CuAl (C2/m), H at a vacancy of Cu near Cu on Al's site, replacing one 4i Al atom whose nearest neighbor is Cu at 2.43 Å, cell with β = 125° by r2SCAN => H offset from the closest perfect-lattice Cu site 1.44 angstrom